C15 MgCu2 by DFT-r2SCAN => rigidity modulus 40 GPa, Young modulus 107 GPa [expt.: shear modulus = 36 GPa (Voigt average from measured stiffnesses)]
tetragonal Ca2PtN2 (I4/mmm) by DFT-r2SCAN => rigidity modulus 56 GPa, Young modulus 140 GPa